DFT results

zinc oxide, Mn on the Zn site, spin-5/2 defect with charge 0 in a roughly C_3v configuration by r²SCAN on HSE06 geometries -> total net spin on manganese atoms 4.56 electrons, total net spin on oxygen atoms 0.37 electrons, total net spin on zinc atoms 0.07 electrons
anatase titanium dioxide, Mn on the Ti site, spin-5/2 center with net charge -2 and nearly D$_{2d}$ geometry by r²SCAN on HSE06 geometries -> total net spin on manganese atoms 4.41 electrons, total net spin on oxygen atoms 0.27 electrons, total net spin on titanium atoms 0.33 electrons